Crystal	Symmetry	Theory	Remark	Density of states within about 0.2 eV of the Fermi level [states/eV per atom]
CuCaF6	R-3, No. 148	GAM	doubtful: the average over energy may be far from the value at the Fermi level itself, and can even change the other way	0.655
Al4Nb2La	I4/mmm, No. 139	WC	-	0.800
SnCd2PbTe4	Pmmm, No. 47	LAK	-	0.151
La4PbAsTe2	P2/m	hybrid DFT (HSE06)	-	0.299